First-principles data

Cs3AgCl2 (space group P4/mmm) / DFT-r2SCAN / ε_∞ 4.11 / minimum optical vibrational frequency 31 cm^-1 / maximum zone-center phonon frequency with LO-TO splitting 149 cm^-1 / vibrational frequency of Ag with all other atoms fixed 50 cm^-1
GaSi2P (space group R3m) / DFT-HSE06 / theoretical smallest direct gap 1.99 eV
Tl3SbO3 (space group R3m) / DFT-HSE06 / E_f -0.74 eV atom⁻¹
LuSbO4 (space group P2/c) / DFT-r2SCAN / density ρ 8.03 g/cc / decomposition energy ΔE_d (compound minus competing phases) 18 meV/atom / cohesion energy 5.62 eV atom⁻¹
LaPSeS3 (space group P21/c) / DD-r2SCANH with spin-orbit coupling / theoretical E_g 3.21 eV
MnCs2Te2 (space group Ibam) / r2SCAN+rVV10 / magnetization M 0.00 Bohr magnetons per atom
ZrCs2F6 (space group P-3m1) / DFT-r2SCAN / total (electronic + ionic) dielectric constant 7.5
InRhLi2 (space group F-43m) / DFT-r2SCAN / magnetization M 0.00 Bohr magnetons per atom
RuLuB2 (space group Pnma) / DFT-r2SCAN / Fermi speed 1.82 10⁵ m/s
Pd3MgH (space group Pm-3m) / PBEsol, Reuss's bound at 300 K / bulk modulus in the Reuss approximation at room temperature calculated with the PBEsol functional 141 GPa
Ta2Ti2CN3 (space group R-3m) / DFT-r2SCAN / theoretical E_g 0.00 eV
Na2MgHgSn2 (space group P4/mmm) / r2SCAN+rVV10, for the best-conducting or the mean polarisation / lowest plasmon energy (best-conducting or mean polarization) 11.22 eV
TiZr2NaN4 (space group Cmmm) / a learned potential, at 300 K with vibrations, on a structure that the potential relaxed and DFT didn't / volume at room temperature from a machine-learned potential including vibrational effects 11.39 Å3/atom
HgAl2O4 (space group Fd-3m) / DD-r2SCANH with spin-orbit coupling / theoretical E_g 3.80 eV
AuIn4 (space group P4/mcc) / r2SCAN+rVV10 / E_f -0.10 eV atom⁻¹
KMgP (space group P4/nmm) / DD-r2SCANH / theoretical E_g 3.23 eV